First-principles data

## C12H12N4NiO4 in Fddd
r2SCAN+rVV10 results
per-atom electron population of the occupied N(2p) states: 3.9
N 2p-band center vs. VBM (occupied states): -5.35 eV
per-atom electron population of the occupied H(1s) states: 0.6
H 1s-band center vs. VBM (occupied states): -6.93 eV

## BaPaPN4 in P21/m
r²SCAN results
V/N: 16 A^3/atom

## Na₅AgGe₂S₇ in C2/c
r²SCAN results
nearest-neighbour bond length d(Ge–S): 2.20 Å
nearest-neighbour bond length d(Ag–S): 2.58 Å
nearest-neighbour bond length d(Na–S): 2.80 Å

## VMn₄Co₁₀Ge₅ in R3̄m
r²SCAN results
DOS at EF: 0.26 per eV per atom

## Sr₄GaSn₃ in Pmm2
r²SCAN results
second-order elastic constant C44: 19.1 GPa
second-order elastic constant C55: 24.7 GPa
second-order elastic constant C66: 33.9 GPa

## Ba₈IrAu₂ in C2/m
r²SCAN results
second-order elastic constant C44: 8.6 GPa
second-order elastic constant C55: 10.2 GPa
second-order elastic constant C66: 7.4 GPa
second-order elastic constant C15: 0.8 GPa
second-order elastic constant C25: 0.4 GPa
second-order elastic constant C35: 1.7 GPa

## Pd₂AuZn₅ in I4/mmm
r²SCAN results
Fermi-level DOS projected onto Pd 4d orbitals (per eV per Pd atom): 0.24
Fermi-level DOS projected onto Au 5d orbitals (per eV per Au atom): 0.056
Fermi-level DOS projected onto Zn 3d orbitals (per eV per Zn atom): 0.006

## KVNiAs₂ in I4̄m2
HSE results
calculated direct band gap: 0.87 eV

## YAg2BiS4 in P2/m
r²SCAN results
compression modulus: 68 GPa

## Sc₄Pt₂In₅ in P2/m
r²SCAN results
modulus of elasticity in shear: 42.3 GPa
Young's modulus: 108 GPa
Poisson ratio: 0.28
ρ: 8.05 g/cm³
bulk modulus B: 79.7 GPa
universal anisotropy: 0.43

## Sn₃TeSe₆ in P2₁/m
r2SCAN+rVV10 results
Fermi-level DOS projected onto Sn 5s orbitals (per eV per Sn atom): 0.005
Fermi-level DOS projected onto Sn 5p orbitals (per eV per Sn atom): 0.001
Fermi-level DOS projected onto Te 5s orbitals (per eV per Te atom): 0.00
Fermi-level DOS projected onto Te 5p orbitals (per eV per Te atom): 0.002
Fermi-level DOS projected onto Se 4p orbitals (per eV per Se atom): 0.006

## Sr₃YIn₄ in P4/mmm
r²SCAN results
average Sr Bader charge: 1.27 e
average Y Bader charge: 1.46 e
average In Bader charge: -1.32 e